SevenNet-0 (machine-learned potential) predicts that Y$_{3}$PdNiCuGa$_{3}$ (#174) (at the lattice parameters of Y$_{3}$PdNiCuAl$_{3}$) has a G$_{Hill}$ of 14.07 GPa, a Young's modulus (Voigt–Reuss–Hill average) of 39.89 GPa, a c$_{11}$ of 102.9 GPa, a c$_{12}$ of 73.13 GPa, a c$_{13}$ of 73.35 GPa and a c$_{33}$ of 85.24 GPa.
DFT (LDA) predicts that Xe (#229) has a median energy of optical excitations of 9.535 eV.
MACE-MPA-0 (machine-learned potential) predicts that SrAg$_{4}$Ge$_{3}$ (#123) has a c$_{44}$ of 20.37 GPa, a Hill-averaged Poisson ratio of 0.338, a longitudinal sound velocity v$_{l}$ (polycrystalline) of 3.562 km/s, an aggregate shear-wave velocity V$_{S}$ of 1.764 km/s and a θ$_{D}$ from elastic constants of 211.9 K.
r2SCAN+D3(BJ) predicts that YbOCl (#166) (uniaxially strained by -1% along [11$\bar{2}$0]) (remark: 4f levels left out) has an E$_{strained}$ − E$_{unstrained}$ of 0.792 meV/atom and an axial stress under uniaxial loading (tensile positive) of -1.316 GPa.
PET-OMat-S (machine-learned potential) gives L12 Ni3Ge (Pm-3m) (on the lattice of Mn3Ge) a K$_{0}$ of 133 GPa.
DFT (r2SCAN) gives NiAs-type BaO (#194) a c$_{33}$ of 171.7 GPa, a c$_{44}$ of 24.08 GPa, a Hill-averaged Poisson ratio of 0.325, a longitudinal sound velocity v$_{l}$ (polycrystalline) of 4.309 km/s, an aggregate shear-wave velocity V$_{S}$ of 2.195 km/s and a θ$_{D}$ from elastic constants of 267.4 K. In the lab, BaO (rock salt, Fm-3m) shows a Poisson's ratio of 0.282 (280 K, adiabatic, Hill average of single-crystal constants, ultrasonic pulse), a longitudinal speed of sound of 4.523 km/s (298 K, adiabatic, Hill average of single-crystal constants, ultrasonic pulse), a transverse speed of sound of 2.43 km/s (polycrystal) and a Debye temperature of 370 K (calorimetric, from very high temperature heat capacity).
r2SCAN+SOC predicts that Zr$_{3}$TiC$_{2}$Sn$_{2}$ (#156) has a near-Fermi-level density of states (DOS, window half-width ≈ 0.2 eV) of 0.415 states/eV per atom.
DFT (LDA) predicts that Ca3STe2 (P-3m1) has a reciprocal of the direction-averaged inverse hole effective mass of 0.349 m_0, a G$_{Hill}$ of 33.15 GPa, a Young's modulus (Voigt–Reuss–Hill average) of 81.60 GPa, a c$_{11}$ of 91.22 GPa and a c$_{12}$ of 26.83 GPa.
DFT (PBEsol) predicts that Pb$_{4}$SSe$_{2}$Te (#22) (+3% biaxial strain in (110), no Poisson relaxation) (remark: doubtful: it relaxed to a cell whose proportions differ from the given one's by over 8%) has a theoretical E$_{gap}$ of 0.02 eV.
hybrid DFT (HSE06) gives Pd$_{2}$NiIn$_{4}$ (#166) (remark: doubtful: it includes the strain energy of another functional's geometry) a formation energy of -0.35 eV/atom.
DFT (LDA) gives Zn$_{3}$Pb$_{5}$Se$_{4}$Te$_{4}$ (#8) a reciprocal of the direction-averaged inverse hole effective mass of 0.503 m_0.
hybrid DFT (HSE06) gives SrCaTeO5 (Cm) a theoretical E$_{gap}$ of 3.63 eV.